DFT results

## gas-phase reaction Fe(CO)4(OH2) → Fe(CO)3(OH2) + CO
a collision-limit estimate on r2SCAN-D4//PBE0-D3(BJ) results
remark: not checked against measurements; a ground state's spin is unsure
maximum possible log10 k∞ at 200 °C, k∞ in s⁻¹: 5.3
maximum possible log10 k∞ at 300 °C, k∞ in s⁻¹: 7.8
maximum possible log10 k∞ at 400 °C, k∞ in s⁻¹: 9.5

## the gas-phase reaction AlMe2I → AlMeI + Me
a collision-limit estimate on CCSD(T)//PBE0-D3(BJ) results
remark: not checked against measurements
maximum possible log10 k∞ at 200 °C, k∞ in s⁻¹: -19.5
maximum possible log10 k∞ at 300 °C, k∞ in s⁻¹: -13.0
maximum possible log10 k∞ at 400 °C, k∞ in s⁻¹: -8.4

## gas-phase reaction Ta(nBu)Cl4 → TaCl4 + nBu
a collision-limit estimate on CCSD(T)//PBE0-D3(BJ) results
remark: not checked against measurements
maximum possible log10 k∞ at 200 °C, k∞ in s⁻¹: -4.2
maximum possible log10 k∞ at 300 °C, k∞ in s⁻¹: 0.1
maximum possible log10 k∞ at 400 °C, k∞ in s⁻¹: 3.1

## gas-phase reaction SnMe3(NCO) → SnMe3 + NCO
a collision-limit estimate on ωB97M(2)//PBE0-D3(BJ) results
remark: not checked against measurements
maximum possible log10 k∞ at 200 °C, k∞ in s⁻¹: -28.0
maximum possible log10 k∞ at 300 °C, k∞ in s⁻¹: -20.0
maximum possible log10 k∞ at 400 °C, k∞ in s⁻¹: -14.3

## gas-phase reaction [WOCl4]2 → 2 WOCl4
a collision-limit estimate on r2SCAN-D4//PBE0-D3(BJ) results
remark: not checked against measurements; at the collision or kT/h limit
maximum possible log10 k∞ at 200 °C, k∞ in s⁻¹: 13.0

## gas-phase reaction CH2 → CH + H
a collision-limit estimate on r2SCAN-D4//PBE0-D3(BJ) results
remark: not checked against measurements; the program warned about an electronic state
maximum possible log10 k∞ at 200 °C, k∞ in s⁻¹: -34.0
maximum possible log10 k∞ at 300 °C, k∞ in s⁻¹: -25.3
maximum possible log10 k∞ at 400 °C, k∞ in s⁻¹: -19.1

## gas-phase reaction Ge(OH)2 → Ge(OH) + OH
a collision-limit estimate on ωB97M-V//PBE0-D3(BJ) results
remark: not checked against measurements
maximum possible log10 k∞ at 200 °C, k∞ in s⁻¹: -31.1
maximum possible log10 k∞ at 300 °C, k∞ in s⁻¹: -22.6
maximum possible log10 k∞ at 400 °C, k∞ in s⁻¹: -16.6

## gas-phase reaction Mn(mmp)2 → Mn(mmp) + mmp, mmp: 1-methoxy-2-methyl-2-propoxo
a collision-limit estimate on ωB97M(2)//PBE0-D3(BJ) results
remark: not checked against measurements
maximum possible log10 k∞ at 200 °C, k∞ in s⁻¹: -25.7
maximum possible log10 k∞ at 300 °C, k∞ in s⁻¹: -17.5
maximum possible log10 k∞ at 400 °C, k∞ in s⁻¹: -11.8

## gas-phase reaction CoI → Co + I
a collision-limit estimate on CCSD(T)//PBE0-D3(BJ) results
remark: not checked against measurements; spin-orbit coupling is treated only roughly; a large T1 diagnostic
maximum possible log10 k∞ at 200 °C, k∞ in s⁻¹: -8.7
maximum possible log10 k∞ at 300 °C, k∞ in s⁻¹: -4.6
maximum possible log10 k∞ at 400 °C, k∞ in s⁻¹: -1.7

## gas-phase reaction Mg(acac)2(NH2Me) → Mg(acac)2 + MeNH2, acac: acetylacetonato
a collision-limit estimate on ωB97M(2)//PBE0-D3(BJ) results
remark: not checked against measurements
maximum possible log10 k∞ at 200 °C, k∞ in s⁻¹: 10.5
maximum possible log10 k∞ at 300 °C, k∞ in s⁻¹: 11.7
maximum possible log10 k∞ at 400 °C, k∞ in s⁻¹: 12.6

## the gas-phase reaction Sn(NMe2)3 → Sn(NMe2)2 + NMe2
a collision-limit estimate on ωB97M-V//PBE0-D3(BJ) results
remark: not checked against measurements; at the collision or kT/h limit
maximum possible log10 k∞ at 400 °C, k∞ in s⁻¹: 13.1

## gas-phase reaction SbCl3(NH3) → SbCl3 + NH3
a collision-limit estimate on r2SCAN-D4//PBE0-D3(BJ) results
remark: not checked against measurements; at the collision or kT/h limit
maximum possible log10 k∞ at 400 °C, k∞ in s⁻¹: 13.1

## gas-phase reaction AlMe2Cl(OH2) → AlMe2Cl + H2O
a collision-limit estimate on ωB97M(2)//PBE0-D3(BJ) results
remark: not checked against measurements
maximum possible log10 k∞ at 200 °C, k∞ in s⁻¹: 8.3
maximum possible log10 k∞ at 300 °C, k∞ in s⁻¹: 9.7
maximum possible log10 k∞ at 400 °C, k∞ in s⁻¹: 10.7

## the gas-phase reaction SiH3(SiCl3) → SiH3 + SiCl3
a collision-limit estimate on PBE0-D3(BJ) results
remark: not checked against measurements
maximum possible log10 k∞ at 200 °C, k∞ in s⁻¹: -16.0
maximum possible log10 k∞ at 300 °C, k∞ in s⁻¹: -10.0
maximum possible log10 k∞ at 400 °C, k∞ in s⁻¹: -5.8

## the gas-phase reaction SnH(NMe2)3 → Sn(NMe2)3 + H
a collision-limit estimate on CCSD(T)//PBE0-D3(BJ) results
remark: not checked against measurements
maximum possible log10 k∞ at 200 °C, k∞ in s⁻¹: -15.1
maximum possible log10 k∞ at 300 °C, k∞ in s⁻¹: -9.5
maximum possible log10 k∞ at 400 °C, k∞ in s⁻¹: -5.6

## gas-phase reaction ReMe(CO)5 → Re(CO)5 + Me
a collision-limit estimate on r2SCAN-D4//PBE0-D3(BJ) results
remark: not checked against measurements
maximum possible log10 k∞ at 200 °C, k∞ in s⁻¹: -4.5
maximum possible log10 k∞ at 300 °C, k∞ in s⁻¹: -0.5
maximum possible log10 k∞ at 400 °C, k∞ in s⁻¹: 2.3

## the gas-phase reaction TiCl(NH2)3 → Ti(NH2)3 + Cl
a collision-limit estimate on PBE0-D3(BJ) results
remark: not checked against measurements
maximum possible log10 k∞ at 200 °C, k∞ in s⁻¹: -30.8
maximum possible log10 k∞ at 300 °C, k∞ in s⁻¹: -22.4
maximum possible log10 k∞ at 400 °C, k∞ in s⁻¹: -16.5

## gas-phase reaction SiHF3 → SiF3 + H
a collision-limit estimate on r2SCAN-D4//PBE0-D3(BJ) results
remark: not checked against measurements
maximum possible log10 k∞ at 200 °C, k∞ in s⁻¹: -27.1
maximum possible log10 k∞ at 300 °C, k∞ in s⁻¹: -19.4
maximum possible log10 k∞ at 400 °C, k∞ in s⁻¹: -14.0

## gas-phase reaction [Ga(OMe)3]2 → 2 Ga(OMe)3
a collision-limit estimate on ωB97M(2)//PBE0-D3(BJ) results
remark: not checked against measurements
maximum possible log10 k∞ at 200 °C, k∞ in s⁻¹: -2.6
maximum possible log10 k∞ at 300 °C, k∞ in s⁻¹: 1.3
maximum possible log10 k∞ at 400 °C, k∞ in s⁻¹: 4.0

## the gas-phase reaction Mo(PhEt)(CO)3 → Mo(CO)3 + PhEt, PhEt: ethylbenzene
a collision-limit estimate on ωB97M(2)//PBE0-D3(BJ) results
remark: not checked against measurements
maximum possible log10 k∞ at 200 °C, k∞ in s⁻¹: -13.9
maximum possible log10 k∞ at 300 °C, k∞ in s⁻¹: -8.0
maximum possible log10 k∞ at 400 °C, k∞ in s⁻¹: -3.9

## gas-phase reaction TiCl3(NHMe) → TiCl3 + NHMe
a collision-limit estimate on CCSD(T)//PBE0-D3(BJ) results
remark: not checked against measurements
maximum possible log10 k∞ at 200 °C, k∞ in s⁻¹: -17.6
maximum possible log10 k∞ at 300 °C, k∞ in s⁻¹: -11.2
maximum possible log10 k∞ at 400 °C, k∞ in s⁻¹: -6.8

## gas-phase reaction Ir(thd)(CO)2 → Ir(CO)2 + thd, thd: 2,2,6,6-tetramethyl-3,5-heptanedionato
a collision-limit estimate on PBE0-D3(BJ) results
remark: not checked against measurements; spin-orbit coupling is treated only roughly
maximum possible log10 k∞ at 200 °C, k∞ in s⁻¹: -27.6
maximum possible log10 k∞ at 300 °C, k∞ in s⁻¹: -19.1
maximum possible log10 k∞ at 400 °C, k∞ in s⁻¹: -13.1

## gas-phase reaction SiH2Me2 → SiHMe2 + H
a collision-limit estimate on CCSD(T)//PBE0-D3(BJ) results
remark: not checked against measurements
maximum possible log10 k∞ at 200 °C, k∞ in s⁻¹: -26.0
maximum possible log10 k∞ at 300 °C, k∞ in s⁻¹: -18.5
maximum possible log10 k∞ at 400 °C, k∞ in s⁻¹: -13.2

## gas-phase reaction TiCl3(NHtBu) → TiCl3 + NHtBu
a collision-limit estimate on ωB97M(2)//PBE0-D3(BJ) results
remark: not checked against measurements
maximum possible log10 k∞ at 200 °C, k∞ in s⁻¹: -17.6
maximum possible log10 k∞ at 300 °C, k∞ in s⁻¹: -11.1
maximum possible log10 k∞ at 400 °C, k∞ in s⁻¹: -6.6